Al₁₃Ge₂P₁₀Sb₅ [P1], middle impurity pair
functional: r2SCAN meta-GGA
shortest distance between the two Ge atoms: 4.631 Å

3R-silver gallium oxide, Fe incorporated on the Ga sublattice, 1/13 substitution
functional: r2SCAN meta-GGA
net spin moment of the cell: 5 μB
largest spin moment on one atom: 4.058 μB